DFT results

O/Ce(111); the mean of r2SCAN and BEEF-vdW; E_ads(O) at 1/4 ML -5.44 eV; ΔE for exchanging the top two layers in the presence of oxygen 0.00 eV per atom
Σ17(410) GB of Cu containing a monovacancy at the spacious Cu site; r2SCAN; per-defect segregation energy 0.0693 eV; boundary energy γ 1.737 J/m2; excess volume 0.810 Å; resistance-area product 0.266 fΩ m²
F hopping along Si³⁺-O-Si⁴⁺ at a Si(111)/SiO2 interface, model A (across 22: Si-O-Si 141°) at -2.4% strain with charge -1; HSE06 (VASP, on relaxed structures, arrangements: 3); ΔE_f referenced to the atom in the Si crystal and the host at the same charge q -3.04 eV
oxygen chemisorbed on a one-atom-thick molybdenum overlayer on the (111) face of platinum; r2SCAN (our DFT code, free layers: 2, k points: 12, layers: 4); E_ads(O) at 1/4 ML -4.39 eV
B substituting for Ge in atomic layer 1 (site 6, coordinated by 1 Ti, 1 Ge and 2 Si) in wide sample 6 of the interface between Si₀.₅Ge₀.₅ and amorphous Ti₀.₅₀(Si,Ge)0.50; r2SCAN (our DFT code, on VASP's structure); E_seg (bulk → site) 0.21 eV; electron barrier height shift 0.062 eV
indium dopant replacing silicon at film site 1, next to 4 Ti and 3 Si atoms, in sample 3 of an amorphous Ti₀.₅₀Si₀.₅₀ contact to silicon; r2SCAN (VASP, relaxed); E_seg (bulk → site) -0.72 eV; electron barrier height shift 0.066 eV; dopant-induced volume change ΔV 7.24 Å3
S_Si defect with 2 Ge and 2 Si in its coordination shell at site 1 in plane 4 of the Si₀.₅Ge₀.₅/a-Ti₀.₅₀(Si,Ge)0.50 junction (wide sample 5); r2SCAN; dopant-induced volume change ΔV -1.88 Å3; residual energy after dopant removal 0.00091 eV; unsigned residual change in volume following dopant removal 0.54 Å3
oxygen chemisorbed on a one-atom-thick silver overlayer on the (111) face of gold; the mean of r2SCAN and BEEF-vdW; E_ads(O) at 1/4 ML -0.45 eV; E_ads(O) from 1/4 to 1/2 ML 0.54 eV; differential O adsorption energy from 1/2 to 1 ML 1.53 eV; work function at 1/4 ML relative to the clean surface 1.15 eV; wavenumber of the perpendicular mode of adsorbed O at 1/4 ML 378 cm-1; ΔE for exchanging the top two layers in the presence of oxygen 0.026 eV per atom
the insertion of Si(OH)(NH2) into H3Si-SiH3; ωB97M-V (Psi4); net energy change from reactants to products -91.97 kJ/mol
a Σ5(310) grain boundary in Co with Si in hole 2 and C for its roomy atom; r2SCAN (our DFT code, mesh ang: 32, transmission mesh ang: 130); resistance-area product 1.426 fΩ m²
Si(III)-Ge-Si(IV) migration pathway for silicon at the SiO₂/Si(001) interface (Ge substituted for O, model A, across 2, Si-O-Si = 124°); HSE06; energy difference for the hop (final minus initial) 0.140 eV
oxygen on the (0001) face of ruthenium after a 2-langmuir dose of O₂ at 200 K; kinetic Monte Carlo on the mean of r2SCAN and BEEF-vdW; oxygen coverage 0.43 ML
oxygen on the (0001) face of titanium after a 100-langmuir dose of O₂ at 250 K; kinetic Monte Carlo on the mean of r2SCAN and BEEF-vdW (remark: a bulk oxide is more stable); oxygen coverage 1 ML
Ru (112̄1) grain boundary with S at interstitial site 1 and O at interstitial site 3; r2SCAN (CP2K, on a learned potential's structure, mesh ang: 28, transmission mesh ang: 130); resistance-area product 0.979 fΩ m²
oxygen on Mo_ML/W(110) exposed to 5 L O₂ at 300 K; kinetic Monte Carlo on BEEF-vdW (VASP); oxygen coverage 0.65 ML
B hopping along Si⁰-Si²⁺-O at a Si(110)/SiO2 interface, model E (entry 30: Si-Si 2.35 Å, Si-O-Si 138°) with charge +1; r2SCAN (CP2K, relaxed, arrangements: 3, mesh: 1); energy difference for the hop (final minus initial) -1.22 eV
S for Si in plane 2 (site 1, with 4 Si as neighbours) at a contact of amorphous Ti0.50Si0.50 on Si, sample 14; a tunnelling model on HSE06 with spin–orbit coupling; common logarithm of the specific contact resistance ρ_c in Ω·cm² -9.12
Al_Ge at the a-Ti₀.₃₃(Si,Ge)0.67/Si₀.₅Ge₀.₅ interface (layer 2, site 4, neighbors: 1 Ti + 3 Ge + 1 Si, sample 4); HSE06 with spin–orbit coupling; E_seg (bulk → site) -1.11 eV; electron barrier height shift 0.340 eV
Σ11(113) grain boundary in iridium with phosphorus replacing the host atom at the small-volume site; r2SCAN (our DFT code, on a learned potential's structure, mesh ang: 24, spin orbit: True); per-defect segregation energy -1.34 eV
oxygen chemisorbed on a one-atom-thick technetium overlayer on the (0001) face of osmium; r2SCAN (VASP, free layers: 2, k points: 12, layers: 4, spin orbit: False); E_ads(O) at 1/4 ML -3.90 eV; wavenumber of the perpendicular mode of adsorbed O at 1/4 ML 526 cm-1
phosphorus replacing silicon at site 1 (surrounded by 3 Ge and 1 Si) in atomic layer 2 of sample 4 of an amorphous Ni₀.₅₀(Si,Ge)0.50 contact on Si₀.₅Ge₀.₅; r2SCAN (our DFT code, unrelaxed, cells: 2, k points: 3); E_seg (bulk → site) -1.06 eV; electron barrier height shift -0.330 eV
Si hop via Si1+–O–Si4+ at the (111) Si/SiO₂ interface (model A, across 17, θ_Si–O–Si = 139°); HSE06; E_f (relative to the atom in c-Si) 3.47 eV; energy difference for the hop (final minus initial) 0.750 eV; migration energy barrier 1.31 eV
Σ = 5 (310) molybdenum grain boundary with oxygen segregated to the tight substitutional site; r2SCAN; per-defect segregation energy -2.39 eV; excess volume 0.734 Å
B in a void of the film (site 1, with 1 Co and 3 Si as neighbours) at a contact of amorphous Co0.50Si0.50 on Si, sample 1; a tunnelling model on HSE06 with spin–orbit coupling; common logarithm of the specific contact resistance ρ_c in Ω·cm² -9.05
As hopping along Si²⁺-O-Si⁴⁺ at a Si(110)/SiO2 interface, model A (across 32: Si-O-Si 157°); HSE06 (VASP, on relaxed structures, arrangements: 3, test path: True); migration energy barrier 1.41 eV
Sb hopping along Si⁰-Si²⁺-O at a thick Si(001)/SiO2 interface, model C (entry 30: Si-Si 2.33 Å, Si-O-Si 141°); r2SCAN (VASP, on a learned potential's structure, mesh: 4, spin orbit: False); E_f (relative to the atom in c-Si) 3.53 eV
P for Si in plane 1 (site 1, with 2 Ge and 2 Si as neighbours) at a contact of amorphous Ti0.33(Si,Ge)0.67 on Si0.5Ge0.5, sample 2; HSE06 (VASP, unrelaxed, k points: 2); E_seg (bulk → site) -0.99 eV; electron barrier height shift -0.334 eV
oxygen on Pt_ML/Ru(0001) exposed to 3 L O₂ at 250 K; kinetic Monte Carlo on r2SCAN (VASP); oxygen coverage 0.00 ML
O hopping along O-Ge(for Si⁴⁺)-O in amorphous SiO2, model E (around 14: Si-O-Si 117° and 120°) at -5.0% strain; HSE06; migration energy barrier 1.58 eV
oxygen on a monolayer of Os on Os on Ru(0001); the mean of r2SCAN and BEEF-vdW; E_ads(O) at 1/4 ML -2.42 eV; wavenumber of the perpendicular mode of adsorbed O at 1/4 ML 516 cm-1; ΔE for exchanging the top two layers in the presence of oxygen 0.00 eV per atom
a (10-15) grain boundary in Ru, second form, with C in hole 2; r2SCAN; excess volume 0.367 Å; resistance-area product 0.651 fΩ m²
Σ5(310) grain boundary of Cu doped interstitially with C at site 3; r2SCAN; per-defect segregation energy -0.876 eV; boundary energy γ 0.274 J/m2; excess volume 0.516 Å; resistance-area product 0.689 fΩ m²